DFT results

- K2TiF6 (space group P-3m1), (10-10) surface, 4.9 Å film: r2SCAN+D3(BJ)-ATM CBM depth below vacuum 2.2 eV
- Pd₃P₂S₈ (palladium thiophosphate) (space group No. 164), 2D slab, 2 layers: LDA CBM depth below vacuum 4.8 eV